{"compound": "4H-SiC", "space_group": "P63mc", "system": "B on C's site next to Si on C's site, 4H polytype, charge 0, spin 1/2, on the quasi-cubic site of C and the quasi-cubic site of C, about C1 symmetry, nucleus: Si with 4 C at 1.88 to 1.89 Å, 4.78 Å from the atom with the most spin", "method": "HSE06 hybrid DFT", "remark": "the isotropic part lacks core polarization", "²⁹Si Fermi contact term [MHz]": -9.67, "anisotropic HF interaction constant b for ²⁹Si (defined by A∥ = a + 2b) [MHz]": -1.87}